Computed values

C9H6Cd2Cl3N7 in P21, #4 / r²SCAN+rVV10 / density ρ: 2.56 g/cm^3
RhPdBi2 intermetallic in P-3m1, #164 / DFT-r2SCAN / real relative permittivity (n² − k²) at 633 nm: -11 / ε2 at 633 nm: 17
Y8GeTe3S3 in R-3m, #166 / r²SCAN+rVV10 / modulus of rigidity: 43.0 GPa / Young's modulus: 107 GPa / Poisson's ratio: 0.25 / density ρ: 5.35 g/cm^3 / hydrostatic bulk modulus: 71.2 GPa / universal anisotropic index: 0.76
rubidium cerium copper bromide RbCeCuBr6 in P-1, #2 / r²SCAN+rVV10 / ΔHf: -1.50 eV atom⁻¹
Re2SCl12 in P21/m, #11 / r²SCAN+rVV10 / magnetization M: 0.00 Bohr magnetons per atom
Ti6Mn5Co in Immm / DFT-r2SCAN / magnetization M: 0.32 Bohr magnetons per atom
rubidium strontium ytterbium arsenide Rb2SrYbAs2 in P-4m2, #115 / r²SCAN+rVV10 / magnitude of the Sr quadrupole coupling constant: 31.1 MHz / frequency of the uppermost Sr NQR line: 5.18 MHz / zz component of the As electric-field-gradient tensor in its principal axis system: -5.12 ×10²¹ V/m² / η of the EFG at As: 0.30 / magnitude of the As quadrupole coupling constant: 38.5 MHz / frequency of the uppermost As NQR line: 19.5 MHz
barium aluminum silicide Ba5Al5Si in P-6m2, #187 / DFT-r2SCAN / 5d-projected local density of states at the Fermi level per eV per barium atom: 0.25 / 3p-projected local density of states at the Fermi level per eV per aluminum atom: 0.28 / 3p-projected local density of states at the Fermi level per eV per silicon atom: 0.38